Calculated properties

At the r²SCAN+rVV10 level, a free-standing (101) film of 6 cation layers cut from tetragonal (P42/nmc) ZrO2 (indexed on a 3.6 × 3.6 × 5.2 Å cell, bare, doped with 2 La for Zr and 1 O vacancy per 45 Å² cell, dopants in the outermost cation layer) (remark: not checked against measurements) shows a solution energy (taking up hexagonal La2O3 and giving off monoclinic ZrO2) of -0.921 eV per La and a change on doping in the vacuum-level step (face near the dopants minus far face) of -0.43 eV. According to r²SCAN+rVV10, a free-standing (100) film of 6 cation layers cut from polar orthorhombic (Pca21) Hf0.5Zr0.5O2 (polar axis c, Hf and Zr in alternate planes, 1×2 cell, bare, doped with 2 La for Hf and 1 O vacancy per 51 Å² cell, dopants in the second cation layer at the face with the lower vacuum level before doping) (remark: not checked against measurements) has a solution energy (taking up hexagonal La2O3 and giving off monoclinic HfO2) of 0.746 eV per La and a change on doping in the vacuum-level step (face with the higher vacuum level before doping minus face with the lower vacuum level before doping) of 0.88 eV. At the r²SCAN+rVV10 level, a free-standing HfO$_{2}$ slab (parent phase: polar orthorhombic Pca21, orientation: (001), cation layers: 6) (polar direction [001], 1×2 periodicity, 2 each of OH⁻/H⁺ adsorbed on the positive/negative surface, 2 Hf-site La and 1 V_O, all per 52 Å² cell, dopants in the film's center) (remark: not checked against measurements; the doped film is only metastable) shows a solution energy (taking up hexagonal La2O3 and giving off monoclinic HfO2) of 0.189 eV per La.